DFT results

wurtzite CdS [P63mc], +2% biaxial strain in the (10-10) plane, other dimensions held / SevenNet-l3i5+D3(BJ) (machine-learned potential) / E_strained − E_unstrained 7.738 meV atom⁻¹ / mean biaxial stress (tension positive) 2.357 GPa
trigonal ordered W0.375Mo0.625N [No. 164] / PET-OMAD-S (machine-learned potential) / modulus of rigidity (Hill average) 195.1 GPa / polycrystalline Young's modulus (Hill) 494.7 GPa / C11 564.9 GPa / C12 224.6 GPa / C13 237.8 GPa / C33 678.4 GPa
GeSi7C8 [P3m1], +0.75% uniaxial strain along [0001] / PBE / mean ε_trans -0.063 %
hexagonal TaVCo6 [No. 187], at 8 GPa / r2SCAN / average volume per atom 10.8 A^3/atom
ScAl3N4 [P3m1], on the lattice of GaAl3N4 / HSE06 / theoretical electronic band gap 4.29 eV
tetragonal ScSi2NbO8 [No. 119], -3.6% biaxial strain in the (110) plane / LDA / theoretical electronic band gap 2.85 eV
calcite-type GaBO3 / MACE-MPA-0 (machine-learned potential) / incompressibility 185 GPa
tetragonal Pb2SnTiO6 [No. 99] / mBJ (remark: doubtful) / effective mass of electrons 0.99 m_0
tetragonal CrWVO6 [No. 113] / PBEsol / magnetization M 0.54 μ_B/atom
tetragonal Mn2PdZn [No. 123], +2.4% biaxial strain in the (001) plane / PET-OMat-S (machine-learned potential) (remark: not the ground state) / average volume per atom 15.0 A^3/atom
SnGe3S4 [Pm] / rev-vdW-DF2 / hole effective mass m_h* harmonically averaged over directions 0.434 m_0
cubic TiSn5N8 [No. 216] / PBEsol (remark: doubtful) / hole effective mass m_h* harmonically averaged over directions 0.855 m_0